Q: What does r²SCAN+rVV10 give for Lu2PoS2 (space group No. 71)?
A: The electrons per atom (filled shells, Lu 5d) is 1.9, the electrons per atom (filled shells, Lu 4f) is 14, the band centre from the valence band top (filled shells, Lu 4f) is -4.85 eV, the electrons per atom (filled shells, Po 6p) is 4.6, the band centre from the valence band top (filled shells, Po 6p) is -1.53 eV and the electrons per atom (filled shells, S 3p) is 4.7.

Q: What does r²SCAN+rVV10 give for PdBaTe (space group No. 194)?
A: The electrons per atom (filled shells, Ba 5p) is 6.0, the band centre from the valence band top (filled shells, Ba 5p) is -14.23 eV, the electrons per atom (filled shells, Pd 4d) is 9.6, the band centre from the valence band top (filled shells, Pd 4d) is -2.92 eV, the electrons per atom (filled shells, Te 5s) is 1.8 and the band centre from the valence band top (filled shells, Te 5s) is -12.07 eV.